aqueous conversion of [Ti(C6H11NO4)(OH)2] (distorted octahedral, singlet, ligand bound by 1 alcohol O, 1 alcohol OH, 1 amine N and 1 carboxyl O, protonated at coordinated alcohol O) to [Ti(C6H10NO4)(OH)] (trigonal bipyramidal, singlet, ligand bound by 2 alcohol O, 1 amine N and 1 carboxyl O), balanced by liquid water; ligand, in any protonation state: bicinate by LC-ωPBE-D3(BJ)/SMD//B3LYP-D4 with no outer waters (remark: not checked against measurements) → ΔG° at 25 °C 3.0 kJ/mol
aqueous conversion of [Co(C2O4)2(H2O)2]²⁻ (octahedral, quartet, ligand bound by 4 carboxyl O) to [Co(C2O4)2(H2O)]²⁻ (trigonal bipyramidal, quartet, ligand bound by 4 carboxyl O), balanced by liquid water; ligand, in any protonation state: oxalate by ωB97M-V/SMD//B3LYP-D4 with no outer waters (remark: not checked against measurements) → ΔG° at 25 °C 8.6 kJ/mol
aqueous conversion of [MoO3(C3H2O4)(H2O)]²⁻ (distorted octahedral, singlet, ligand bound by 2 carboxyl O) to [MoO3(C3H2O4)]²⁻ (trigonal bipyramidal, singlet, ligand bound by 2 carboxyl O), balanced by liquid water; ligand, in any protonation state: malonate by ωB97M-V/SMD//B3LYP-D4 with no outer waters (remark: not checked against measurements) → ΔG° at 25 °C -4.7 kJ/mol
the aqueous conversion of [Nb(SO4)(OH)3(H2O)2] (distorted octahedral, singlet, ligand bound by 1 sulfuryl O) to [NbO(SO4)(OH)(H2O)3] (pentagonal bipyramidal, singlet, ligand bound by 2 sulfuryl O), balanced by liquid water; ligand, in any protonation state: sulfate by r2SCAN-D4/SMD//B3LYP-D4 with no outer waters (remark: not checked against measurements) → ΔG° at 25 °C 5.3 kJ/mol
aqueous conversion of [Pb(NH3)2(H2O)2]²⁺ (distorted seesaw, singlet) to [Pb(NH3)2(H2O)]²⁺ (trigonal pyramidal, singlet), any H2O consumed or released counted as liquid water by ωB97M-V/SMD//B3LYP-D4 with no outer waters (remark: not checked against measurements) → ΔG° at 25 °C 2.4 kJ/mol
the aqueous conversion of [MoO2F2(OH)2]³⁻ (distorted octahedral, doublet) to [MoO3F2]³⁻ (trigonal bipyramidal, doublet), balanced by liquid water by ωB97M-V/SMD//B3LYP-D4 with no outer waters (remark: not checked against measurements) → ΔG° at 25 °C 24.6 kJ/mol
aqueous conversion of [Cu(S2O3)(H2O)3]⁻ (tetrahedral, singlet, ligand bound by 1 S) to [Cu(S2O3)(H2O)2]⁻ (T-shaped, singlet, ligand bound by 1 S), balanced by liquid water; ligand, in any protonation state: thiosulfate by ωB97M-V/SMD//B3LYP-D4 with 12 explicit outer waters and a learned potential's vibrations (remark: not checked against measurements; unsure by about 10 kJ/mol) → ΔG° at 25 °C 4.0 kJ/mol
aqueous conversion of [LaF4(H2O)3]⁻ (distorted pentagonal bipyramidal, singlet) to [LaF4(H2O)]⁻ (trigonal bipyramidal, singlet), any H2O consumed or released counted as liquid water by LC-ωPBE-D3(BJ)/SMD//B3LYP-D4 with no outer waters (remark: not checked against measurements) → ΔG° at 25 °C -21.6 kJ/mol
aqueous conversion of [WO2(O2)(OH)]⁻ (roughly trigonal bipyramidal, singlet, ligand bound by 2 O) to [WO(O2)(OH)3]⁻ (pentagonal pyramidal, singlet, ligand bound by 2 O), balanced by liquid water; ligand, in any protonation state: peroxide by LC-ωPBE-D3(BJ)/SMD//B3LYP-D4 with no outer waters (remark: not checked against measurements) → ΔG° at 25 °C 28.7 kJ/mol
the aqueous conversion of [Cu(C2H4NO2)2(H2O)] (square pyramidal, doublet, ligand bound by 2 amine N and 2 carboxyl O) to [Cu(C2H4NO2)2] (square planar, doublet, ligand bound by 2 amine N and 2 carboxyl O), balanced by liquid water; ligand, in any protonation state: glycinate by PBE0-D3(BJ)/SMD//B3LYP-D4 with no outer waters (remark: not checked against measurements) → ΔG° at 25 °C -1.5 kJ/mol
aqueous conversion of [Pb(C2H7NO)(H2O)4]²⁺ (distorted pentagonal pyramidal, singlet, ligand bound by 1 alcohol OH and 1 amine N, protonated at coordinated alcohol O) to [Pb(C2H7NO)(H2O)3]²⁺ (square pyramidal, singlet, ligand bound by 1 alcohol OH and 1 amine N, protonated at coordinated alcohol O), balanced by liquid water; ligand, in any protonation state: ethanolamine by ωB97M-V/SMD//B3LYP-D4 with no outer waters (remark: not checked against measurements) → ΔG° at 25 °C -2.0 kJ/mol
aqueous conversion of [Sc(OH)2(H2O)4]⁺ (octahedral, singlet) to [Sc(OH)2(H2O)5]⁺ (pentagonal bipyramidal, singlet), any H2O consumed or released counted as liquid water by PBE0-D3(BJ)/SMD//B3LYP-D4 with no outer waters (remark: not checked against measurements; a structure keeps a stray imaginary mode) → ΔG° at 25 °C 27.3 kJ/mol
aqueous conversion of [Cu(C2H4NO2)2]⁻ (distorted T-shaped, singlet, ligand bound by 2 amine N and 1 carboxyl O) to [Cu(C2H4NO2)2]⁻ (seesaw, singlet, ligand bound by 2 amine N and 2 carboxyl O), ligand, in any protonation state: glycinate by r2SCAN-D4/SMD//B3LYP-D4 with no outer waters (remark: not checked against measurements) → ΔG° at 25 °C -2.6 kJ/mol
the aqueous conversion of [Ca(NH2OH)(H2O)7]²⁺ (square antiprismatic, singlet, ligand bound by 1 O on N, protonated at amine N) to [Ca(NH2OH)(H2O)6]²⁺ (capped trigonal prismatic, singlet, ligand bound by 1 O on N, protonated at amine N), balanced by liquid water; ligand, in any protonation state: hydroxylamine by r2SCAN-D4/SMD//B3LYP-D4 with no outer waters (remark: not checked against measurements) → ΔG° at 25 °C -0.5 kJ/mol
aqueous conversion of [Fe(C3H4N2)(H2O)5]²⁺ (octahedral, quintet, ligand bound by 1 ring N, protonated at ring N) to [Fe(C3H4N2)(H2O)4]²⁺ (trigonal bipyramidal, quintet, ligand bound by 1 ring N, protonated at ring N), balanced by liquid water; ligand, in any protonation state: imidazole by PBE0-D3(BJ)/SMD//B3LYP-D4 with no outer waters (remark: not checked against measurements) → ΔG° at 25 °C 6.8 kJ/mol
the aqueous conversion of [Fe(NH3)4(H2O)2]²⁺ (octahedral, quintet) to [Fe(NH3)4(H2O)2]²⁺ (octahedral, singlet) by r2SCAN-D4/SMD//B3LYP-D4 with no outer waters (remark: not checked against measurements; a species may have a lower form) → ΔG° at 25 °C 70.0 kJ/mol
the aqueous conversion of [Zn(C6H5O2)(H2O)4]⁺ (octahedral, singlet, ligand bound by 1 phenolic O and 1 phenolic OH, protonated at coordinated phenolic O) to [Zn(C6H5O2)(H2O)5]⁺ (octahedral, singlet, ligand bound by 1 phenolic O, protonated at phenolic O), balanced by liquid water; ligand, in any protonation state: catecholate by ωB97M-V/SMD//B3LYP-D4 with 12 explicit outer waters and a learned potential's vibrations (remark: not checked against measurements; unsure by about 10 kJ/mol) → ΔG° at 25 °C 26.0 kJ/mol
aqueous conversion of [Ba(HO2)(H2O)8]⁺ (capped square antiprismatic, singlet, ligand bound by 1 O, protonated at O) to [Ba(HO2)(H2O)6]⁺ (square antiprismatic, singlet, ligand bound by 1 O and 1 OH, protonated at coordinated O), balanced by liquid water; ligand, in any protonation state: peroxide by LC-ωPBE-D3(BJ)/SMD//B3LYP-D4 with no outer waters (remark: not checked against measurements) → ΔG° at 25 °C -26.0 kJ/mol
aqueous conversion of [Cu(C2H5O7P2)(H2O)4]⁻ (distorted square pyramidal, doublet, ligand bound by 1 phosphoryl O, protonated at alcohol O and phosphoryl O) to [Cu(C2H5O7P2)(H2O)3]⁻ (trigonal bipyramidal, doublet, ligand bound by 2 phosphoryl O, protonated at alcohol O and phosphoryl O), balanced by liquid water; ligand, in any protonation state: 1-hydroxyethane-1,1-diphosphonate by ωB97M-V/SMD//B3LYP-D4 with no outer waters (remark: not checked against measurements) → ΔG° at 25 °C -14.1 kJ/mol
aqueous conversion of [Cu(C6H5O7)(OH)(H2O)]²⁻ (distorted square pyramidal, doublet, ligand bound by 1 alcohol OH and 2 carboxyl O, protonated at coordinated alcohol O) to [Cu(C6H5O7)(OH)(H2O)2]²⁻ (square pyramidal, doublet, ligand bound by 1 alcohol OH and 1 carboxyl O, protonated at coordinated alcohol O), balanced by liquid water; ligand, in any protonation state: citrate by ωB97M-V/SMD//B3LYP-D4 with no outer waters (remark: not checked against measurements) → ΔG° at 25 °C 16.2 kJ/mol
aqueous conversion of [Ti(H2O)7]⁴⁺ (capped trigonal prismatic, singlet) to [Ti(H2O)8]⁴⁺ (square antiprismatic, singlet), any H2O consumed or released counted as liquid water by LC-ωPBE-D3(BJ)/SMD//B3LYP-D4 with no outer waters (remark: not checked against measurements) → ΔG° at 25 °C 13.3 kJ/mol
aqueous conversion of [Bi(C3H4N2)(H2O)7]³⁺ (dodecahedral, singlet, ligand bound by 1 ring N, protonated at ring N) to [Bi(C3H4N2)(H2O)5]³⁺ (pentagonal pyramidal, singlet, ligand bound by 1 ring N, protonated at ring N), balanced by liquid water; ligand, in any protonation state: imidazole by PBE0-D3(BJ)/SMD//B3LYP-D4 with no outer waters (remark: not checked against measurements) → ΔG° at 25 °C 5.1 kJ/mol
the aqueous conversion of [Ni(H2NSO3)(H2O)5]⁺ (octahedral, triplet, ligand bound by 1 amide N) to [Ni(H2NSO3)(H2O)4]⁺ (octahedral, triplet, ligand bound by 1 amide N and 1 sulfuryl O), balanced by liquid water; ligand, in any protonation state: sulfamate by PBE0-D3(BJ)/SMD//B3LYP-D4 with no outer waters (remark: not checked against measurements; a structure keeps a stray imaginary mode) → ΔG° at 25 °C 19.9 kJ/mol
aqueous conversion of [Ga(C6H4O2)(OH)(H2O)3] (octahedral, singlet, ligand bound by 2 phenolic O) to [Ga(C6H4O2)(OH)(H2O)2] (trigonal bipyramidal, singlet, ligand bound by 2 phenolic O), balanced by liquid water; ligand, in any protonation state: catecholate by ωB97M-V/SMD//B3LYP-D4 with no outer waters (remark: not checked against measurements) → ΔG° at 25 °C 1.1 kJ/mol